DFT results

Ca5MnO6 [C2/m] (at 300 K) was studied in r2SCAN+U, where its 50% quantile of the κ_L-weighted phonon frequency distribution for a 100 nm grain size equals 185 1/cm and its 90% quantile of the κ_L-weighted phonon frequency distribution for a 100 nm grain size equals 344 1/cm.
Within r²SCAN, Sr3Mo2N6 [Imm2] (at 600 K) is found to have a 50% quantile of the κ_L-weighted phonon frequency distribution for a 100 nm grain size of 76 1/cm and a 90% quantile of the κ_L-weighted phonon frequency distribution for a 100 nm grain size of 573 1/cm.